A neutral Ga-on-In antisite (site 1 of 2) in rhombohedral In₂AlGaO₆ (R3, #146) (simulation box of 40 atoms) was studied in DFT (PBE), where its computed maximum gap around the Fermi energy equals 1.788 eV and its computed energy of the lowest unoccupied state relative to the highest occupied state equals 1.788 eV.